DFT results

Compound	Symmetry	Case	Theory	Remark	Result
PtSSe	P3m1	-	r2SCAN+D3(BJ)	-	lattice parameter along the a axis 3.636 Å; cell parameter along the c axis 20.77 Å; density 8.552 g/cc; average distance from each atom to its closest neighbor 2.445 Å; shortest Se nearest-neighbour distance 2.485 Å; maximum distance from Se to its first-shell neighbors 2.493 Å
Al6LuY2Zn6	Fmmm	-	r2SCAN	-	density of electronic states g(E) within roughly 0.4 eV on either side of the Fermi level 0.249 states/eV per atom; Hill-averaged shear modulus G_H 58.78 GPa; VRH-averaged elastic modulus E 144.9 GPa; ν_VRH 0.233; polycrystalline longitudinal sound velocity 5.491 km s⁻¹; isotropic aggregate V_S 3.241 km s⁻¹
AgCuNb4W2	R-3m	-	PBEsol	-	bulk modulus B 207 GPa
AgNiPd4Sn2	Amm2	-	MACE-MPA-0 (machine-learned potential)	-	formation energy -0.33 eV atom⁻¹
Ag3CdY4	P4/mmm	-	r2SCAN	-	volume 24.4 Å^3/atom
CaPb2SrTe4	P2/m	-	PET-OMat-S (machine-learned potential)	-	volume 35.7 Å^3/atom
Ag2HfRb2Te4	C2/m	-1% isotropic strain within the (001) plane	PET-OMat-S (machine-learned potential)	-	volume 32.3 Å^3/atom
MoRh8	I4/mmm	-	r2SCAN	-	volume 13.9 Å^3/atom
H2OPu2S	P-4m2	-	HSE12s	-	net magnetic moment μ 1.67 μB per atom
BeCdSeTe	P-4m2	-	M06-SX	-	calculated bandgap energy 2.24 eV
Co2GeNi	P4/mmm	-	PBEsol	doubtful: it relaxed to a cell whose proportions differ from the given one's by over 8%	formation energy -0.16 eV atom⁻¹
vanadium monoxide (VO)	F-43m	-	N12	not the ground state; doubtful	energy difference ΔE with respect to the R-3m phase 146.7 meV/atom
Ca4O6Pd	R-3c	-	PBEsol	-	lattice parameter along the a axis 9.235 Å; cell parameter along the c axis 11.15 Å; density 4.390 g/cc; average distance from each atom to its closest neighbor 2.148 Å
Ga5NPAs3	Cm	at 2 GPa	r2SCAN	-	volume 19.1 Å^3/atom
BrHOSr	P63mc	-	r2SCAN+D3(BJ)	-	electron effective mass 0.36 m_e
lanthanum oxyorthosilicate (La2SiO5)	C2/c	-1.5% isotropic strain within the (001) plane	AM05	-	m_h* (harmonic average over directions) 2.598 m_e
ordered TiTe1.25S0.75	Cm	-	TM	doubtful: it includes the strain energy of another functional's geometry	formation energy -1.00 eV atom⁻¹
C2Ge6Si7Sn	R3m	+1.6% isotropic strain within the (0001) plane	PET-OMat-S (machine-learned potential)	-	volume 20.2 Å^3/atom
In5LuRh	P4/mmm	-	PBEsol	-	density of electronic states g(E) within roughly 0.2 eV on either side of the Fermi level 0.322 states/eV per atom
Hf4S5Te3	P3m1	-	r2SCAN+D3(BJ)	-	density 6.862 g/cc; average distance from each atom to its closest neighbor 2.648 Å; lattice parameter along the a axis 3.730 Å; cell parameter along the c axis 25.25 Å; average of the 6 shortest interatomic distances from the Hf site 2.663 Å
Ag2NiAu	P4/mmm	at 3 GPa	MVS	-	mean magnitude of the group velocity on the Fermi surface 4.976 10⁵ m/s
C6H8N2O2	P21/c	at 8 GPa	LDA	-	electron effective mass 1.85 m_e
CrN6NbW4	P-6m2	ferromagnetic configuration	r2SCAN	-	formation energy -0.44 eV atom⁻¹
VPtTe4	P2/m	-	PBEsol+SOC	-	net magnetic moment μ 0.27 μB per atom